DFT results

Calculations on the strontium nickel arsenide SrNiAs (I4<sub>1</sub>md) with r2SCAN yield a Sr-site V<sub>zz</sub> of -1.32 ×10²¹ V/m², a Sr quadrupolar asymmetry parameter η<sub>Q</sub> of 0.18, an unsigned quadrupole coupling constant (QCC) of Sr of 9.72 MHz, a frequency of the uppermost Sr NQR line of 1.62 MHz, a Ni-site V<sub>zz</sub> of 2.32 ×10²¹ V/m² and a Ni quadrupolar asymmetry parameter η<sub>Q</sub> of 0.16.
Calculations on Li5MnO4 (P-1) with r²SCAN+U yield a ⟨q<sub>Bader</sub>⟩(Li) of 0.88 e, a ⟨q<sub>Bader</sub>⟩(Mn) of 1.71 e and a ⟨q<sub>Bader</sub>⟩(O) of -1.52 e.
With r2SCAN, we obtain for V<sub>2</sub>Ir<sub>3</sub>Pt<sub>3</sub> intermetallic (P-6m2) a volume of 14 Å³ per atom.
With r2SCAN, we obtain for PaRu<sub>3</sub> intermetallic (Pm-3m) a calculated band gap of 0.0 eV.
With r2SCAN, we obtain for CaAg<sub>4</sub> intermetallic (I4/m) a bulk modulus K of 64 GPa.
With r2SCAN, we obtain for CaSn<sub>7</sub> intermetallic (Fm-3m) a reflectance (λ = 450 nm) of 85 %, a reflectance (λ = 550 nm) of 85 %, a reflectance (λ = 633 nm) of 85 % and a reflectance (λ = 650 nm) of 85 %.
Calculations on the tantalum vanadium phosphide Ta<sub>2</sub>V<sub>3</sub>P<sub>2</sub> (C2/m) with r2SCAN yield an imaginary part of the interband dielectric function at 3 eV of 17 and an imaginary part of the interband dielectric function at 5 eV of 11.
Calculations on the tantalum indium aluminum carbide Ta<sub>4</sub>InAlC<sub>2</sub> (P-6m2) with r2SCAN yield a calculated band gap of 0.0 eV.
Calculations on C15H11NOS2 (P-1) with HSE06 yield a calculated E<sub>g</sub>^dir of 3.06 eV and a calculated E<sub>g</sub> (with SOC) of 3.04 eV.
Calculations on the palladium copper arsenide Pd<sub>6</sub>CuAs (I4/mmm) with r2SCAN yield a reflectance (λ = 450 nm) of 54 %, a reflectance (λ = 550 nm) of 58 %, a reflectance (λ = 633 nm) of 60 % and a reflectance (λ = 650 nm) of 61 %.
Measurements on BaO (Fm-3m) find a formation enthalpy of -548 kJ/mol (298.15 K). Calculations on barium oxide (P6<sub>3</sub>/mmc) with r²SCAN+rVV10 yield a ΔH<sub>f</sub> of -2.8 eV/atom.
With r²SCAN+U, we obtain for InPuSn2Cl8 (P-1) a net magnetization of 0.4 μ_B/atom.
With r2SCAN, we obtain for AgCu<sub>2</sub>MgO<sub>10</sub>Se<sub>2</sub> (P1) a stiffness coefficient c<sub>24</sub> of -22.3 GPa, a stiffness coefficient c<sub>25</sub> of 7.0 GPa, a stiffness coefficient c<sub>26</sub> of 2.6 GPa, a stiffness coefficient c<sub>34</sub> of -15.9 GPa, a stiffness coefficient c<sub>35</sub> of 19.3 GPa and a stiffness coefficient c<sub>36</sub> of -11.2 GPa.
With r2SCAN, we obtain for AmMgO<sub>6</sub>RuSr (Pc) an electron effective mass at 2° from the c axis of 3.5 m₀, an effective electron mass in the b direction of 5.5 m₀ and an electron mass in a direction 2° away from the perpendicular to the b–c plane of 8.1 m₀.
With r2SCAN, we obtain for Gd3Co4Sn13 (Pm-3n) a closest Co–Sn contact distance of 2.59 Å, a minimum Sn–Sn interatomic distance of 3.00 Å and a closest Gd–Sn contact distance of 3.30 Å.
With r2SCAN, we obtain for Mg<sub>5</sub>Rh<sub>3</sub> intermetallic (Cmmm) a ΔH<sub>f</sub> of -0.4 eV/atom.